Calculations on Ni2AuCuSn4 [P312] with PBEsol yield a N(E) within ~0.4 eV of E<sub>F</sub> of 0.426 states/eV per atom, a Γ-point frequency of the computational cell's topmost phonon branch of 247.0 cm^-1 and an E − E(P-3m1 ordering) of 9.388 meV per atom.

With PBEsol, we obtain for Co<sub>3</sub>AuIn<sub>5</sub>Sn<sub>3</sub> [Cm, #8] a N(E) within ~0.4 eV of E<sub>F</sub> of 0.663 states/eV per atom.

Calculations on BaLuP<sub>2</sub>O<sub>8</sub> [P-3m1, #164] with HSE03+SOC yield a N(E) within ~0.4 eV of E<sub>F</sub> of 0.695 states/eV per atom.

Calculations on Mg<sub>4</sub>Ir<sub>3</sub>RhPt<sub>4</sub>Zn<sub>4</sub> [P-43m, #215] with PBEsol yield a N(E) within ~0.4 eV of E<sub>F</sub> of 0.316 states/eV per atom.

With SOGGA, we obtain for Fe2GaC [P-6m2] a N(E) within ~0.4 eV of E<sub>F</sub> of 0.679 states/eV per atom and a largest atomic spin magnetic moment of 1.276 μ_B.

With PBEsol, we obtain for Ba2MnNiAs2N [P1] (spins up-up-down) a N(E) within ~0.4 eV of E<sub>F</sub> of 0.516 states/eV per atom, a spin polarisation in the vicinity of the Fermi level of 3.02 %, a largest atomic spin magnetic moment of 1.189 μ_B and an energy relative to the solution from a ferromagnetic initial guess of 26.02 meV per Mn atom.

With PBEsol, we obtain for CrMoN2 [Cm] a N(E) within ~0.4 eV of E<sub>F</sub> of 0.480 states/eV per atom and a largest atomic spin magnetic moment of 2.158 μ_B.

With rSCAN, we obtain for Zr<sub>8</sub>C<sub>4</sub>O [P-4m2, #115] (+1.5% biaxial strain in the (001) plane) a N(E) within ~0.4 eV of E<sub>F</sub> of 0.507 states/eV per atom.

With TASK, we obtain for Hg<sub>3</sub>Sn<sub>3</sub>S<sub>2</sub>Te<sub>4</sub> [P4mm, #99] a N(E) within ~0.4 eV of E<sub>F</sub> of 0.271 states/eV per atom.

With MS2, we obtain for Ti3MoPd2 [P-3m1] (at 16 GPa) a N(E) within ~0.4 eV of E<sub>F</sub> of 0.904 states/eV per atom.

With PBEsol, we obtain for Mg12Ag2AlGa [Cmmm] (-1% biaxial strain in the (001) plane) a N(E) within ~0.4 eV of E<sub>F</sub> of 0.376 states/eV per atom, an E(ε) − E(0) of 0.719 meV per atom and an average in-plane normal stress (+ tensile, − compressive) of -0.600 GPa.

With r2SCAN+rVV10, we obtain for Cr2B [Fddd] (+2.4% biaxial strain in the (001) plane) a N(E) within ~0.4 eV of E<sub>F</sub> of 0.779 states/eV per atom.